First-principles data

We ran vdW-DF-cx on the (100) YPdAs surface (space group No. 62) (13.9 Å film) and found that its work function Φ is 2.74 eV. When Mg substituting for In in Ti2InN (space group P63/mmc) (1 in 8) is calculated with DFT-HSE06, the DOS within ~0.4 eV of E<sub>F</sub> is 0.395 states/eV per atom. We ran DFT-HSE06 on Sc<sub>2</sub>NiAl<sub>4</sub>Si<sub>2</sub> (space group No. 139) and found that its DOS within ~0.2 eV of E<sub>F</sub> is 0.292 states/eV per atom. When neutral antisite tungsten on the cobalt sublattice (WCo) (next to 2 Co, 6 Rh, 2 Ti and 2 W) in TiWRh<sub>3</sub>Co<sub>3</sub> (space group No. 115) (32-atom cell) is calculated with DFT-HSE06, the DOS within ~0.4 eV of E<sub>F</sub> is 0.385 states/eV per atom. We ran DFT-PBEsol on the neutral titanium vacancy (VTi) (next to 1 C and 3 N) in Ti<sub>8</sub>C<sub>2</sub>N<sub>3</sub> (space group No. 12) (26-atom cell, from the pure elements) and found that its defect formation enthalpy ΔH<sub>f</sub> is 4.46 eV. When ruthenium substituting for hafnium (RuHf) in 1T-HfTe<sub>2</sub> (1 in 9) is calculated with SOGGA, the DOS within ~0.4 eV of E<sub>F</sub> is 0.363 states/eV per atom. When Li14MnCuO9 (space group P3) is calculated with DFT-PBEsol, the volume per atom is 9.1 Å³ per atom. When LaPd2Sb2 (space group Cmme) is calculated with DFT-r2SCAN, the DOS within ~0.4 eV of E<sub>F</sub> is 0.385 states/eV per atom.